First-principles data

Within optB88-vdW//r²SCAN+rVV10, the reaction RuCpEt(CO)2 → Ru(C5H5)(CO)2* + Et* (RuCpEt(CO)2 = dicarbonyl(cyclopentadienyl)(ethyl)ruthenium) on bare Co(0001) (0.84 nm² cell) (remark: r2SCAN+rVV10 missed its lab check on barriers; a lower path may exist; a structure isn't fully relaxed) is found to have an activation energy Ea referenced to the adsorbed state of 0.59 eV and a ΔETS (vs. separated reactants) of -1.34 eV.

Methoxo(methyl)bis(methylcyclopentadienyl)hafnium adsorbed on Ru(0001) surface covered by a quarter monolayer of oxygen on hcp sites in a (2×2) pattern (1.01 nm² cell) was studied in rev-vdW-DF2//r²SCAN+rVV10 (remark: not checked against measurements; crowded by its periodic images), where its energy of molecular adsorption, with negative values meaning bound equals -1.31 eV.

Within transition-state theory on rev-vdW-DF2//r²SCAN+rVV10, the reaction [C2H5S]* + Mo(CO)6 → [C2H5S]Mo(CO)5* + CO at a full inhibitor layer of ethanethiol (bound by EtSH → C2H5S* + ½ H2; 5.0 per nm²) on clean TiN(100) (1.78 nm² cell, gas at 10 Pa) (remark: not checked against measurements; an unconfirmed saddle; its electronic state is in doubt; other bonds change too; with estimated vibrations) is found to have a lg(r_net / s⁻¹) per site, competing pathways excluded, T = 150 °C of -18.5, a lg(r_net / s⁻¹) per site, competing pathways excluded, T = 250 °C of -15.3 and a lg(r_net / s⁻¹) per site, competing pathways excluded, T = 350 °C of -13.2.

Within rev-vdW-DF2//r²SCAN+rVV10, the reaction [C4H10O3P]* + Ru(tmm)(CO)3 → [C4H10O3P]Ru(tmm)(CO)2* + CO (Ru(tmm)(CO)3 = tricarbonyl(trimethylenemethane)ruthenium) at a full inhibitor layer of butylphosphonic acid (bound by BuPO3H2 → PC4H10O3* + ½ H2; 4.8 per nm²) on bare (111) face of platinum (1.67 nm² cell) (remark: not checked against measurements) is found to have a reaction energy to the adsorbed products, relative to the separated reactants of 1.20 eV and an energy of the separated products relative to the separated reactants of 1.21 eV.

Within transition-state theory on r²SCAN+rVV10, MoOCl4 adsorbed on a full inhibitor layer of butanethiol (bound by BuSH → C4H9S* + ½ H2; 6.1 per nm²) on bare (110) face of tungsten (1.48 nm² cell, gas at 10 Pa) (remark: not checked against measurements; each molecule is taken to wait as the bound ion; the adsorbed precursor is ionized, so this holds only at about one per cell; with estimated vibrations) is found to have a base-10 logarithm of the equilibrium fractional coverage of the intact adsorbate at 400 °C, without reactions of -0.2.

Within transition-state theory on r²SCAN+rVV10, the reaction O-[C3H9Si]* + Al(iBu)3 → O-Al(iBu)2* + [C3H9Si]iBu (Al(iBu)3 = triisobutylaluminium) at a full inhibitor layer of (dimethylamino)trimethylsilane (bound by SiMe3(NMe2) + H* → SiC3H9* + C2H7N; 2.8 per nm²) on a-SiO₂ slab with 4.1 surface OH per nm² (1.45 nm² cell, gas at 10 Pa) (remark: not checked against measurements; from a constrained structure, not a true saddle; one patch of a glass that a learned potential made; the slab has a lower form; with estimated vibrations) is found to have a log10 of the prefactor of the reaction from the adsorbed state in s⁻¹ at 250 °C of 11.7 and a log10 of the surface reaction rate constant relative to the adsorbed state, k in s⁻¹, T = 250 °C of -9.4.

The reaction Ru(tmm)(CO)3 → C7H5O3Ru* + H* (by C-H scission, and then H2O leaves to the gas; Ru(tmm)(CO)3 = tricarbonyl(trimethylenemethane)ruthenium) at a full inhibitor layer of ethanol (bound by EtOH + OH* → C2H5O* + H2O; 5.7 per nm²), less one molecule per cell, on w-CoO(0001) with a bridging OH density of 5.7 × 10¹⁴ cm⁻² (Co native oxide model) (1.40 nm² cell, gas at 10 Pa) was studied in transition-state theory on optB88-vdW//r²SCAN+rVV10 (remark: not checked against measurements; from a constrained structure, not a true saddle; the inhibitors move aside, over an unknown barrier; this method nearly closes the oxide's gap; with estimated vibrations), where its Arrhenius activation energy of the reaction from the adsorbed state at 250 °C equals 2.01 eV, its log10 of the surface reaction rate constant relative to the adsorbed state, k in s⁻¹, T = 250 °C equals -6.4 and its log10 of the reactive sticking probability at 250 °C equals -21.4.

The reaction [C6H6N]* + HfCl4 → Cl* + [C6H6N]HfCl3 at a full inhibitor layer of aniline (bound by aniline + OH* → C6H6N* + H2O; 3.3 per nm²) on hydroxylated hexagonal La₂O₃(0001) slab with a surface OH concentration of 10.0 nm⁻² (1.20 nm² cell, gas at 10 Pa) was studied in transition-state theory on ωB97M-V//r²SCAN+rVV10 (remark: not checked against measurements; from a constrained structure, not a true saddle; in the adsorbed product the ligand only bridges to the surface; other bonds change too; the constraint may raise the top; the products lie above the transition state; the slab has a lower form; the surface has many forms, and lower ones may exist; with estimated vibrations), where its lg(r_net / s⁻¹) per site, competing pathways excluded, T = 150 °C equals 3.5, its lg(r_net / s⁻¹) per site, competing pathways excluded, T = 250 °C equals 3.6 and its lg(r_net / s⁻¹) per site, competing pathways excluded, T = 350 °C equals 3.0.